GGA-PBEsol run on Ag2Cs3I in No. 123 finished: volume per atom = 42.5 Å³/atom
optB88-vdW run on Sn2PtS3Te3 in P3m1 finished: density of electronic states g(E) within roughly 0.2 eV on either side of the Fermi level = 0.357 states/eV per atom
MACE-MPA-0 (machine-learned potential) run on VBaF6 in No. 166 (remark: without LO-TO splitting) finished: top zone-centre optical mode = 583 1/cm
MACE-MPA-0 (machine-learned potential) run on InPt2Sc3 in No. 123 finished: formation energy per atom = -0.97 eV/atom